Computed values

When orthorhombic K₂SnS₃ [Cmc2₁, No. 36] (gap: HSE06, wavelength: 589, thickness: 500) is calculated with r²SCAN+rVV10 with independent particles and HSE06's gap, at 589 nm, the n at 589 nm (for ħω < direct E_g) is 2.17 and the double refraction at 589 nm (if that is longer than the direct-gap wavelength) is 0.204.
When tetragonal RbInSi₂S₆ [I4/mcm, No. 140] (gap: HSE06, wavelength: 589, thickness: 500) is calculated with r²SCAN+rVV10 with independent particles and HSE06's gap, at 589 nm, the n at 589 nm (for ħω < direct E_g) is 2.08 and the double refraction at 589 nm (if that is longer than the direct-gap wavelength) is 0.223.
We ran r²SCAN with independent particles and G0W0's gap, at 589 nm on Ba3CaMoO7 [P21/m] (gap: G0W0, wavelength: 589, thickness: 500) and found that its n at 589 nm (for ħω < direct E_g) is 2.11 and its double refraction at 589 nm (if that is longer than the direct-gap wavelength) is 0.027.
We ran r²SCAN with independent particles and HSE06's gap, at 589 nm on tetragonal Tl₂PtBr₄ [I4/mmm, No. 139] (gap: HSE06, wavelength: 589, thickness: 500) and found that its n at 589 nm (for ħω < direct E_g) is 2.17 and its double refraction at 589 nm (if that is longer than the direct-gap wavelength) is 0.172.